DFT results

At the HSE06 level, InAl3Sb2As2 (P1, no. 1) shows a computed E_gap of 1.11 eV.
At the HSE06 level, the (100) surface of Pb4Se3Te (Imm2) (12.4 Å film) shows a computed E_gap of 1.09 eV.
According to AM05, W2B2C (Imm2, no. 44) has a computed E_gap of 0.00 eV.
At the r2SCAN level, a film with its surfaces parallel to the (010) planes of TaWSi (tantalum tungsten silicide) (film thickness ca. 9 Å, Miller indices {100} in the underlying tetragonal lattice, Nb substitution at the outermost Ta positions) shows a computed E_gap of 0.00 eV.
At the r2SCAN-L level, a film with its surfaces parallel to the (110) planes of intermetallic TaNiGa (around 12 angstroms thick, outermost gallium swapped out for tin) shows a computed E_gap of 0.00 eV.
According to HISS, a two-dimensional crystal of SbS2 (C2/m, no. 12) (1-layer-thick film) has a computed E_gap of 2.40 eV.
According to HSE06, SnNi2Se3 (tin nickel selenide) (P-3m1, no. 164) has a computed E_gap of 0.00 eV.
According to PBEsol+DMFT, intermetallic FePd3 (I4/mmm, no. 139) has a computed E_gap of 0.00 eV. Measurements on FePd3 (Pm-3m) find a band gap of 0 eV (a metal, no gap).
At the PBEsol level, the (001) face of Y2AgSe (yttrium silver selenide) (Cmcm, no. 63) (6.2-Å-thick slab) shows a computed E_gap of 0.00 eV.
According to HSE03, Ge3Te4 (C2/m) has a computed E_gap of 0.00 eV.
According to vdW-DF, MoIr8 (I4/mmm) has a computed E_gap of 0.00 eV.
According to HSE06, the (311) face of simple cubic polonium (5.0-Å-thick slab) has a computed E_gap of 0.00 eV. Experiment gives bulk Po (Pm-3m) a band gap of 0 eV (metallic, no gap).